Crystal, Space group, Method, Result
Cu2Ir, "P-3m1, no. 164", r²SCAN, mean Bader basin volume (Ir) 15.6 Å³; mean Bader basin volume (Cu) 11.2 Å³
VAl2Cl8, "C2/c, no. 15", r2SCAN+U+rVV10, mean Bader basin volume (Al) 4.6 Å³; mean Bader basin volume (V) 11.5 Å³; mean Bader basin volume (Cl) 31.8 Å³
C28H32MnN10O8, P-1, r2SCAN+rVV10, mean Bader basin volume (Mn) 10.3 Å³; mean Bader basin volume (C) 10.1 Å³; mean Bader basin volume (O) 16.5 Å³; mean Bader basin volume (N) 11.1 Å³; mean Bader basin volume (H) 5.6 Å³
BaEuZn2O2Se2, P3m1, r²SCAN, mean Bader basin volume (Ba) 26.0 Å³; mean Bader basin volume (Eu) 20.2 Å³; mean Bader basin volume (Zn) 14.1 Å³; mean Bader basin volume (O) 16.8 Å³; mean Bader basin volume (Se) 32.2 Å³
SnZnRb2Te4, "I-42m, no. 121", r2SCAN+rVV10, mean Bader basin volume (Rb) 26.9 Å³; mean Bader basin volume (Zn) 17.0 Å³; mean Bader basin volume (Sn) 24.5 Å³; mean Bader basin volume (Te) 45.4 Å³
NiCaAs2, "P4/nmm, no. 129", r²SCAN, mean Bader basin volume (Ca) 13.4 Å³; mean Bader basin volume (Ni) 13.0 Å³; mean Bader basin volume (As) 25.1 Å³
CuNi2Y5, "I4/mcm, no. 140", r²SCAN, mean Bader basin volume (Y) 19.7 Å³; mean Bader basin volume (Ni) 26.9 Å³; mean Bader basin volume (Cu) 33.9 Å³
PtSc4Ge3, "Pmm2, no. 25", r²SCAN, mean Bader basin volume (Sc) 11.6 Å³; mean Bader basin volume (Pt) 29.1 Å³; mean Bader basin volume (Ge) 25.9 Å³
C5H5BF3NO, "P-1, no. 2", r2SCAN+rVV10, mean Bader basin volume (C) 10.0 Å³; mean Bader basin volume (H) 5.1 Å³; mean Bader basin volume (B) 1.1 Å³; mean Bader basin volume (O) 14.3 Å³; mean Bader basin volume (N) 14.1 Å³; mean Bader basin volume (F) 15.5 Å³
W5Zn4CuBa10O30, "P-1, no. 2", r2SCAN+U, mean Bader basin volume (Ba) 21.1 Å³; mean Bader basin volume (Cu) 9.1 Å³; mean Bader basin volume (Zn) 8.8 Å³; mean Bader basin volume (W) 8.4 Å³; mean Bader basin volume (O) 12.5 Å³
Cu2Sr, "I41/amd, no. 141", r²SCAN, mean Bader basin volume (Sr) 19.8 Å³; mean Bader basin volume (Cu) 23.1 Å³
Sn4AlS6, "Cc, no. 9", r2SCAN+rVV10, mean Bader basin volume (Al) 5.1 Å³; mean Bader basin volume (Sn) 25.1 Å³; mean Bader basin volume (S) 30.5 Å³
LaPd8, I4/mmm, r²SCAN, mean Bader basin volume (La) 17.4 Å³; mean Bader basin volume (Pd) 16.4 Å³
VLaF5, "C2/c, no. 15", r2SCAN+U, mean Bader basin volume (La) 18.8 Å³; mean Bader basin volume (V) 10.7 Å³; mean Bader basin volume (F) 16.9 Å³
Al5Ag3La2, "Ibam, no. 72", r²SCAN, mean Bader basin volume (La) 23.5 Å³; mean Bader basin volume (Ag) 28.4 Å³; mean Bader basin volume (Al) 16.0 Å³
Fr8Br3Cl5, R-3m, r2SCAN+rVV10, mean Bader basin volume (Fr) 45.6 Å³; mean Bader basin volume (Br) 47.5 Å³; mean Bader basin volume (Cl) 40.1 Å³
CuPd12Fe6, "R-3, no. 148", r²SCAN, mean Bader basin volume (Fe) 11.0 Å³; mean Bader basin volume (Pd) 15.8 Å³; mean Bader basin volume (Cu) 11.6 Å³
BaCa2Ga, Cmcm, r²SCAN, mean Bader basin volume (Ba) 38.6 Å³; mean Bader basin volume (Ca) 25.6 Å³; mean Bader basin volume (Ga) 61.4 Å³
In2(C2O4)3·6H2O, "P21/c, no. 14", r2SCAN+rVV10, mean Bader basin volume (In) 11.4 Å³; mean Bader basin volume (H) 1.7 Å³; mean Bader basin volume (C) 4.7 Å³; mean Bader basin volume (O) 15.7 Å³
CsGeH3, "Pnma, no. 62", r²SCAN, mean Bader basin volume (Cs) 40.4 Å³; mean Bader basin volume (Ge) 28.8 Å³; mean Bader basin volume (H) 12.5 Å³
Nb2MgC, "P63/mmc, no. 194", r²SCAN, mean Bader basin volume (Mg) 7.8 Å³; mean Bader basin volume (Nb) 22.4 Å³; mean Bader basin volume (C) 11.4 Å³
Zn12AuCu6, "R-3, no. 148", r²SCAN, mean Bader basin volume (Cu) 13.0 Å³; mean Bader basin volume (Au) 20.1 Å³; mean Bader basin volume (Zn) 12.7 Å³
Nb2BS, P63/mmc, r²SCAN, mean Bader basin volume (Nb) 12.8 Å³; mean Bader basin volume (B) 12.3 Å³; mean Bader basin volume (S) 18.9 Å³
K3Sr3GaSb4, P63mc, r2SCAN+rVV10, mean Bader basin volume (K) 24.1 Å³; mean Bader basin volume (Sr) 22.8 Å³; mean Bader basin volume (Ga) 19.5 Å³; mean Bader basin volume (Sb) 56.8 Å³